DFT results

* clean Co(0001), reaction Hf(NMe2)4 → Hf(NMe2)3* + NMe2* (Hf(NMe2)4 = tetrakis(dimethylamido)hafnium) at a full inhibitor layer of bis(dimethylamino)dimethylsilane (bound by SiMe2(NMe2)2 → SiC6H17N2* + ½ H2; 0.7 per nm²), 1.47 nm² cell, gas at 10 Pa: transition-state theory on rev-vdW-DF2//r²SCAN+rVV10 (remark: not checked against measurements; an unconfirmed saddle; the inhibitors move aside, over an unknown barrier; with estimated vibrations) Arrhenius activation energy at 250 °C, relative to the adsorbed state 0.50 eV, log10 of the surface reaction rate constant relative to the adsorbed state, k in s⁻¹, T = 250 °C 8.3, log k_b (base 10, backward reaction, s⁻¹) at 250 °C 5.0, lg(r_f / s⁻¹) per site, reverse reaction excluded, T = 250 °C 4.0
* α-quartz SiO2 in P3221, interstitial Au, charge 0, spin 1/2, about C1 symmetry, nucleus: O with 2 Si at 1.63 to 1.64 Å and 1 Au at 2.33 Å, 2.33 Å from the atom with the most spin: HSE06 hybrid DFT (remark: this charge is never the stable one) smallest-magnitude principal value of the ¹⁷O hyperfine tensor -33.3 MHz, principal component of A(¹⁷O) with the second-largest magnitude -33.4 MHz, ¹⁷O principal hyperfine coupling constant (largest in magnitude) -50.8 MHz, core-polarization contribution to the ¹⁷O isotropic hyperfine coupling constant 4.08 MHz
* gas-phase reaction SiHMe(OEt)2 → SiH2Me(OEt) + MeCHO: transition-state theory on ωB97M-V//PBE0-D3(BJ) (remark: not checked against measurements) log10 of the high-pressure-limit rate constant in s⁻¹ at 200 °C -18.1, log10 of the high-pressure-limit rate constant in s⁻¹ at 300 °C -12.6, log10 of the high-pressure-limit rate constant in s⁻¹ at 400 °C -8.8
* initially bare wurtzite ZnO(101̄0) slab with 1.5 adsorbed HBr per nm², reaction HBr(g) → HBr(surface, split or whole), 1.34 nm² cell: RPBE//r²SCAN+rVV10 (remark: not checked against measurements) coverage-averaged reaction energy, 0 → this coverage -1.93 eV, ΔE_r averaged over the coverage interval starting at 0.7 nm⁻² and ending at this coverage -2.05 eV
* Y,F-codoped polar orthorhombic ZrO₂ (Pca2₁) with Y on 12.5% of cation sites and F on 6.25% of anion sites, stress-free, one quasi-random Zr28Y4O60F4 cell, single domain, axis 1 the long one and 3 along the polarization as counted from fluorite: HSE06 hybrid DFT (remark: not checked against measurements) piezoelectric coefficient e33 -1.12 C m⁻², piezoelectric coefficient e31 -1.63 C m⁻², piezoelectric coefficient e32 -1.42 C m⁻², piezoelectric coefficient e15 -0.26 C m⁻², piezoelectric coefficient e24 0.57 C m⁻²
* tetragonal ZrAl₃ in #139, (101)-oriented surface, outer planes as cut: Al/Al/Al/Al at depths of 0.0/0.5/1.0/1.5 Å, number 2 by rising energy of 2 such terminations, which differ deeper down, axes: 4.0 × 4.0 × 17.3 Å: RPBE//rev-vdW-DF2 (remark: not checked against measurements) work function 4.00 eV [expt.: ZrAl3 (phase not stated): work function 3.31 eV (1400 K, approximate)]
* thermal ALD of Ru on Ru(0001) from Ru(EtCp)(dmpd), then NH3, then H2, doses: 10 Pa for 2 s then 100 Pa for 10 s then 100 Pa for 10 s, with 5 s purges, dmpd: 2,4-dimethylpentadienyl: a mean-field microkinetic model on rev-vdW-DF2 (worse than guessing on published processes) (remark: this model missed its lab check; the model has no sink for the precursor's carbon, so any that stays limits growth; no growth of Ru, with solid C favoured; that may be false, as this functional puts deposition too far uphill) net per-cycle Ru growth at 300 °C 0.012 atoms/nm²
* conversion of aqueous [Fe(NO₃)(H₂O)₅]²⁺ to [Fe(NO₃)₂(H₂O)₄]⁺ by uptake of NO₃⁻ and loss of H₂O, ligand, in any protonation state: nitrate: PBE0-D3(BJ)/SMD//B3LYP-D4 with no outer waters (remark: the same calculation in ωB97M-V/SMD missed its lab check; the method's mean absolute error on like measurements is 8.8 log units) log10 of the association constant at 25 °C 2.7
* hydroxylated monoclinic HfO2(-111), with 2.3 terminal OH and 2.3 bridging OH per nm², N atom (bonded to 2 C and Si, and to Hf of the surface) of intact adsorbed SiMe3(NMe2), coverage 0.76 per nm²: r²SCAN ΔSCF on r²SCAN+rVV10 geometries (remark: not checked against measurements) N 1s core-level shift relative to N bonded to 2 C and one Si in gas-phase SiMe3(NMe2) 0.40 eV, N 1s XPS binding energy shift due to initial-state effects, relative to N attached to 2 C and Si in N-(trimethylsilyl)dimethylamine (TMSDMA) vapor 1.83 eV, final-state term of ΔE_B(N 1s) relative to N bonded to 2 C and Si in gaseous (CH3)3SiN(CH3)2 -1.43 eV
* hexagonal LiPt in #187, (10-11) top surface, current along [-12-10], single crystal with fully diffuse surfaces: r²SCAN + a Boltzmann size-effect model (remark: not checked against measurements; its bulk resistivity comes from a calculation that missed its lab check) ρ_film (5 nm, 295 K) 7.71 uOhm cm, ρ_film (10 nm, 295 K) 5.82 uOhm cm, ρ_film (20 nm, 295 K) 4.69 uOhm cm
* gas-phase dissociation Ru(CO)2(PMe3) → Ru(CO)(PMe3) + CO: r²SCAN-D4//ωB97X-D3(BJ) (remark: not checked against measurements; a ground state's spin is unsure) bond dissociation energy at 0 K 2.11 eV
* Nb-doped SnO₂ (P42/mnm, 4.17% of Sn sites substituted, 1.1×10²¹ cm⁻³), periodic array of neutral dopants, at the undoped r2SCAN lattice, no spin-orbit coupling: TASK on r²SCAN geometries (remark: not checked against measurements; dopant states pin the Fermi level, so the carrier count is an estimate) rigid-band Fermi level above the CBM of the pristine host at the same electron density 0.275 eV, electronic density of states at E_F from the undoped band structure, rigidly filled with the same number of conduction electrons 5.3e+20 per eV per cm³
* cyclo[CH(CH3)CH2CH2CH2CH2] adsorbed on Ir(211): detailed balance with unit sticking on optB88-vdW//rev-vdW-DF2 (remark: the same calculation in rev-vdW-DF2 missed its lab check on binding energies) log10 k_des (s⁻¹) at 200 °C 6.4, log10 k_des (s⁻¹) at 300 °C 8.2, log10 k_des (s⁻¹) at 400 °C 9.4
* reactant complex of the gas-phase abstraction WH2Cp2 + CH3 → WHCp2 + CH4, doublet: r²SCAN-D4//ωB97X-D3(BJ) (remark: not checked against measurements; strong spin-orbit coupling is left out) enthalpy minus the summed enthalpies of the isolated reactants, all at 298 K -4.4 kJ mol⁻¹
* the aqueous equilibrium [Si(H2SiO4)(OH)3]⁻ + H4SiO4 ⇌ [Si(H2SiO4)(H3SiO4)(OH)2]⁻ + H2O, ligand, in any protonation state: silicate: ωB97M-V/SMD//B3LYP-D4 with 12 explicit outer waters plus a DLPNO-CCSD(T) correction found without them (remark: not checked against measurements, and ωB97M-V/SMD's mean absolute error on binding constants is 1.8 log units) log K_eq at 25 °C 4.1
* wurtzite GaN with 8.33% Ca and 8.33% Ti on the cation sublattice, (0001) film at -2% biaxial strain, one quasi-random Ga40Ca4Ti4N48 cell: r²SCAN+rVV10 (remark: not checked against measurements) static relative permittivity ε_r normal to c at constant strain 10.23, low-frequency dielectric constant for E ∥ c, clamped cell 12.84
* molecular O₂ at an interstitial site in a-In₂O₃, charge -1, as a superoxide ion, with O bonded to no metal, and O bonded to In at 2.27 Å, In at 2.46 Å: r2SCAN meta-GGA (remark: a learned potential made the glass; in a larger cell the conduction band may take its electrons) O–O bond length 1.330 Å, highest local vibrational mode frequency of the defect (harmonic, frozen host) 1160 cm⁻¹, average Bader charge of those O atoms -0.40 e
* extra cobalt atom in a borosilicate glass with four B to 15 Si atoms, charge -1, mean over cells' lowest sites: r2SCAN meta-GGA (remark: this method missed its lab check; the glass is a bond-switching model) first-neighbour distance of the Co atom 1.98 Å
* gas-phase ligand exchange between CrO₂Cl₂ and Zn(C₂H₅)₂ to form CrO₂(C₂H₅)Cl and Zn(C₂H₅)Cl: PW6B95-D3(BJ)//ωB97X-D3(BJ) (remark: not checked against measurements; a species has a lower, rearranged form) ΔH_rxn at 298 K -102.3 kJ mol⁻¹
* amorphous 2:2:1 indium-gallium-zinc oxide, O atom (bonded to 3 In; 3.49 Å from the defect) at interstitial H (charge -1; as a hydroxyl; nearest metals In at 2.5 Å, Zn at 2.5 Å, In at 2.9 Å, Zn at 3.0 Å and In at 3.2 Å): HSE06 on r²SCAN geometries (remark: such values missed their lab check; a learned potential made the glass; metals trap two of the electrons, and in HSE06 such forms are almost never as stable as charge +1; includes a lasting rearrangement of the glass) ¹⁷O QCC (C_Q) 5.81 MHz
* α-Al₂O₃ (0001) (hydroxylated, bridging OH: 15.3 nm⁻²), surface Al atom (bonded to 5 O; 1.4 Å below the adsorbate-free surface's top heavy atom) beside intact adsorbed BBr3, coverage 0.73 per nm²: r²SCAN on r²SCAN+rVV10 geometries (remark: a bond of the surface opens) ground-state partial charge on Al from Bader analysis 2.50 e, Bader atomic charge q(Al) in the core-hole final state, hole charge counted 2.96 e
* wurtzite AlN doped with La (8.33% of all cation sites), with the dopants restricted to alternating c-planes, stress-free, Al44La4N48 cell, single domain: HSE06 hybrid DFT (remark: the same calculation in r2SCAN+rVV10 missed its lab check) 33 component of the piezoelectric strain tensor d 4.9 pm/V, 31 component of the piezoelectric strain tensor d -2.3 pm/V, 15 component of the piezoelectric strain tensor d -5.0 pm/V, d33,f piezo coefficient of a clamped thin film (c-axis direction) 3.60 pm/V
* isolated neutral Sr–Ir diatomic system, lowest electronic state found, relative to the separate atoms: scalar-relativistic ωB97M-V (remark: not checked against measurements) V(r = 0.8 Å) 623.2 eV, V(r = 0.9 Å) 378.0 eV, V(r = 1 Å) 230.9 eV
* Pca2₁ Hf₀.₅Zr₀.₅O₂ with 9.38% Cd on cation sites, compensated by vacancies on 4.69% of O sites, stress-free, one quasi-random Zr15Hf14Cd3O61 cell: HSE06 hybrid DFT (remark: not checked against measurements; the polar phase is strongly distorted; a more distorted form of the stress-free polar phase is lower) a-axis length 5.232 Å, b lattice parameter 5.091 Å, c 5.112 Å
* amorphous form of InGaZnO₄, O atom (bonded to 1 In and 3 Zn; 2.80 Å from the defect) at interstitial H (charge +1; as a hydroxyl; nearest metals Ga at 2.5 Å, Zn at 2.5 Å, Zn at 2.5 Å, Zn at 2.6 Å and Ga at 3.0 Å): r2SCAN meta-GGA (remark: such values missed their lab check; a learned potential made the glass) ¹⁷O QCC (C_Q) 3.47 MHz, η (EFG) 0.46
* tetragonal TiAl in #123, random distribution of Ti on the Al sublattice, 5.9 per 100 lattice sites, or 12% of the Al sites: LDA on PBEsol geometries density of states at the Fermi level 0.97 states/(eV atom)
* dissociative attachment process e + SiH₃(NiPr₂) → H⁻ + SiH₂(NiPr₂) in the gas phase: PBE0-D3(BJ)//ωB97X-D3(BJ) (remark: not checked against measurements) E_th (thermochemical, 0 K) 2.97 eV
* substrate-free TiO₂ film (tetragonal rutile, P42/mnm) with (110) orientation and 4 layers of cations, 2×1 cell, with 2 × (O replaced by 2 F) on each face per 38 Å² cell: r²SCAN+rVV10 (remark: not checked against measurements) effective coordination number (ECoN) of cation layer 1, counted from the surface (average of the two surfaces) 5.6, effective coordination number (ECoN) of cation layer 2, counted from the surface (average of the two surfaces) 5.8
* Si, beryllium substitutional, charge -1, spin 1/2, about C3v symmetry, nucleus: Si with 4 Si at 2.36 to 2.38 Å, 5.77 Å from the atom with the most spin, mean of 3 alike: HSE06 hybrid DFT (remark: probably depends on the cell's size; the isotropic part lacks core polarization) A_iso(²⁹Si) -12.2 MHz, A_dip(²⁹Si) (A∥ = A_iso + 2A_dip) -5.03 MHz
* bare Cu(111), reaction Hacac → acac* + H* (by O-H scission; Hacac = acetylacetone (enol)), 0.88 nm² cell, gas at 10 Pa: transition-state theory on optB88-vdW//r²SCAN+rVV10 (remark: r2SCAN+rVV10 missed its lab check on sticking probabilities; assumes that the H is carried off) log10(net TOF / s⁻¹) at 150 °C, without competing reactions -3.2, log10(net TOF / s⁻¹) at 250 °C, without competing reactions -2.6, log10(net TOF / s⁻¹) at 350 °C, without competing reactions -2.1, log10(net TOF / s⁻¹) at 450 °C, without competing reactions -1.7
* hydrogen-covered (0001̄) face of 4H-SiC with bilayer-high surface steps, reaction SiH2Cl2(g) + H* → SiH2Cl* + HCl(g) (exchange with a surface group; the two bonds swap partners) at a surface Si atom at a step's edge, 2.62 nm² cell: r²SCAN+rVV10 (remark: not checked against measurements; a higher saddle may lie on the way) E_a (relative to the adsorbed state) 2.45 eV, transition-state energy relative to the separated reactants 2.09 eV, barrier for the back reaction of the adsorbed products 1.39 eV, overall barrier height, largest energy difference between any state and a later, higher one, counting desorption 2.45 eV
* amorphous 3:1:2 indium-gallium-zinc oxide, 15 O atoms (those within 4 Å of the defect) at an O vacancy holding two H (charge 0; as two H on metals; the missing O was bonded to 2 In and 1 Ga; nearest metals In at 1.8 Å, Ga at 2.1 Å, In at 2.4 Å, Ga at 3.1 Å and Zn at 3.4 Å): r2SCAN meta-GGA (remark: not checked against measurements; a learned potential made the glass; includes a lasting rearrangement of the glass) average initial-state O 1s core-level binding energy shift relative to the same atoms in the defect-free structure 0.06 eV